First-principles data

Er1 Os2 [Fd-3m]; PET-OMat-S (machine-learned potential); modulus of rigidity (Hill average): 27.24 GPa; Young's modulus E in the Hill approximation: 78.38 GPa; elastic tensor component C11: 227.9 GPa; elastic tensor component C12: 204.7 GPa; elastic tensor component C44: 47.66 GPa; VRH Poisson's ratio: 0.439
ZnSe [P63mc]; DFT-PBEsol; orientationally averaged effective hole mass (harmonic average): 0.234 m₀ [lab value: ZnSe (phase not stated): hole mass = 0.6 m_e (300 K, zincblende and wurtzite not distinguished)]